CdBeSe$_2$ (space group Pna2$_1$, #33) by DFT (r2SCAN) -> effective electron mass in the c direction 0.18 m_e, electron effective mass along b 0.19 m_e, electron effective mass along [100] 0.24 m_e